{"formula": "clean Ru(0001)", "case": "reaction SiH2(NEt2)2 → C8H21N2Si* + H* (by C-H scission; SiH2(NEt2)2 = bis(diethylamino)silane), 1.57 nm² cell", "xc": "r²SCAN+rVV10", "remark": "other bonds change too", "QTAIM charge of the reacting Ru atom at the transition state [e]": 0.07, "QTAIM charge of the reacting C atom at the transition state [e]": -0.17, "QTAIM charge of the reacting H atom at the transition state [e]": -0.04}